Compound & Symmetry & Case & Functional & Remark & Average local moment magnitude [μ_B] & Largest absolute magnetic moment on any atom [μ_B] \\
\hline
cobalt aluminide & Pm$\bar{3}$m & randomly located oxygen interstitial defects (O_i), defect-to-lattice-site ratio 6.1:100, initial spin moments aligned parallel & LDA on PBEsol geometries & the interstitials may not be on their most stable site; not fully relaxed & 0.00 & 0.08 \\